DFT results

MgZn2O3 [Immm, #71] | r2SCAN | net magnetic moment 0.0 μB per atom
Ti2MoFe6 [I41/amd, #141] | r2SCAN | net magnetic moment 1.4 μB per atom
PbZnO3 [R-3, #148] | r2SCAN | net magnetic moment 0.0 μB per atom
Be4SiO3N2 [Cmc21, #36] | r2SCAN | net magnetic moment 0.0 μB per atom
NiAlAsSe [P3m1, #156] | r²SCAN+rVV10 | net magnetic moment 0.0 μB per atom
CoMoSe4 [P-3m1, #164] | r²SCAN+rVV10 | net magnetic moment 0.0 μB per atom
Zn2CrS4 [C2/m, #12] | r²SCAN+rVV10 | net magnetic moment 0.0 μB per atom
Cu3WO5 [Pmmm] | r²SCAN+U | net magnetic moment 0.0 μB per atom
monoclinic ZrO2 | r2SCAN | net magnetic moment 0.0 μB per atom
AgSc2O2(PO4) [P212121, #19] | r²SCAN+rVV10 | net magnetic moment 0.0 μB per atom
Al2TaO5 [Pnnm, #58] | r2SCAN | net magnetic moment 0.0 μB per atom
Fe2SeS2 [P-1, #2] | r²SCAN+rVV10 (remark: the magnetic order is undecided) | net magnetic moment 0.1 μB per atom
YIn3O6 [Ibca, #73] | r2SCAN | net magnetic moment 0.0 μB per atom
ScGa3O6 [P-1, #2] | r2SCAN | net magnetic moment 0.0 μB per atom
LuVSi [P-62m] | r2SCAN | net magnetic moment 0.0 μB per atom
Mn4Ni4SbAs3 [P-43m] | r2SCAN | net magnetic moment 1.3 μB per atom
ScSiO3 [P-31m, #162] | r2SCAN | net magnetic moment 0.0 μB per atom
BiOsO4 [C2/c, #15] | r2SCAN | net magnetic moment 0.0 μB per atom
Al2RuVO6 [P-1, #2] | r²SCAN+U (remark: the magnetic order is undecided) | net magnetic moment 0.0 μB per atom
Pb2SbF [R-3m] | r²SCAN+rVV10 | net magnetic moment 0.0 μB per atom
PtO [Pnma, #62] | r2SCAN | net magnetic moment 0.0 μB per atom
K8Ag2MoS8 [P2/c, #13] | r2SCAN | net magnetic moment 0.0 μB per atom
Sr3Sc3Sb4 [P2/m, #10] | r2SCAN | net magnetic moment 0.0 μB per atom
Zn3O2Se [Cc] | r²SCAN+rVV10 | net magnetic moment 0.0 μB per atom